Simulation summary

langasite-type Sr3Fe3Si2NbO14, point defect Ge_Si, substituted fraction x = 1/6 / GW (G0W0@r²SCAN) (remark: not the ground state) / theoretical widest band gap in the vicinity of the Fermi level: 4.194 eV / theoretical gap between the highest occupied and lowest unoccupied levels: 4.194 eV
Cs2N3Br [P4/mbm], (100) surface, 12.5 Å film / WC (remark: doubtful: it includes the strain energy of another functional's geometry) / E_surf: 0.13 J m-2
MgIn6Sn2 [P-3m1], (0001) surface, 9.9 Å film / HSE06 / vacuum work function: 3.73 eV
Mg3ZnPt6Si2 (magnesium zinc platinum silicide) [R3m] / PET-OMAD-S (machine-learned potential) / formation enthalpy: -0.74 eV atom⁻¹
FeIr2Pd intermetallic [R3m], (11-20) slab, film thickness 4.0 Å / r²SCAN (remark: doubtful) / E_surf: 2.38 J m-2
SrLiSn intermetallic [P-6m2] / HSE06 / D(E) averaged from about 0.4 eV below to about 0.4 eV above E_F: 0.196 states/eV per atom
Ir2CoZn intermetallic, (110)-oriented film, thickness ~8 Å, Ni replacing the outermost Co atoms / LDA / D(E) averaged from about 0.2 eV below to about 0.2 eV above E_F: 1.196 states/eV per atom / spin polarization around the Fermi energy: -8.78 % / maximum local spin moment: 1.024 μ_B
YCoRuGe2 (yttrium cobalt ruthenium germanide) [I-4m2], (100) slab, film thickness 10.1 Å / HSE06 / D(E) averaged from about 0.2 eV below to about 0.2 eV above E_F: 0.432 states/eV per atom
CsBH4, (001)-oriented film, ~14 Å thick, indexed on the ordered crystal's axes, outermost H replaced by Cl / HSE06 / IP: 5.24 eV
Mo3IrPt2 intermetallic [P2/m], (001) slab, film thickness 13.3 Å / LDA / D(E) averaged from about 0.2 eV below to about 0.2 eV above E_F: 0.771 states/eV per atom
MgSc2B6 (magnesium scandium boride) [P6/mmm] / vdW-DF-cx (remark: doubtful: it includes the strain energy of another functional's geometry) / formation enthalpy: -0.66 eV atom⁻¹
Ta2TiSi3C6 [P3m1], point defect Si_Ta^{×} (site 2 of 2), 36-atom supercell, elemental reference states / HSE06 (remark: doubtful: it includes the strain energy of another functional's geometry) / E_form: -0.21 eV